1. InSb in Cmcm, +2% biaxial strain in the (100) plane: WC theoretical bandgap energy 0.0 eV [observed: unstrained InSb (sphalerite, F-43m): band gap 0.18 eV (at Γ)]
2. HgCd3Se2Te2 in R3m, rhombohedral, at the lattice parameters of HgZn3Se2Te2: DFT-HSE06 theoretical bandgap energy 0.9 eV
3. CoNi7 in I4/mmm, tetragonal: DFT-r2SCAN theoretical bandgap energy 0.0 eV
4. Ag2CuAl2 in I4mm, tetragonal: DFT-HSE06 theoretical bandgap energy 0.0 eV